Within RPBE//rev-vdW-DF2, Ru* on Al-terminated RuAl(100) with O preadsorbed at a coverage of 14.0 nm⁻² (1.07 nm² surface supercell) (remark: the same calculation in rev-vdW-DF2 missed its lab check on clean surfaces; the surface itself rearranges; an adsorbed atom has sunk below the surface; an adsorbed state may be short-lived; the layer has a lower arrangement that the search missed; may include a further rebuilding of the surface) is found to have an E_f vs. bulk Ru of 0.88 eV and a coverage-induced change in adsorption energy from the clean surface (positive if weaker) of -0.23 eV.
Within r²SCAN+rVV10, MeOH adsorbed on hydroxylated wurtzite ZnO(0001), with 5.6 bridging OH per nm² (intact molecule, surface coverage 0.92 nm^-2) (remark: not checked against measurements; the slab has an unscreened polarization field; a bond of the surface opens) is found to have an adsorption energy (negative if bound) of -1.31 eV.